DFT results

* junction between Al0.5In0.5Sb and In0.1875Al0.6875Ga0.125Sb on a (001) In0.5625Ga0.4375Sb substrate: HSE06 with spin–orbit coupling barrier height for electrons going from Al0.5In0.5Sb to In0.1875Al0.6875Ga0.125Sb 0.166 eV, barrier height for holes going from Al0.5In0.5Sb to In0.1875Al0.6875Ga0.125Sb 0.007 eV, computed band gap of Al0.5In0.5Sb 1.002 eV, computed band gap of In0.1875Al0.6875Ga0.125Sb 1.174 eV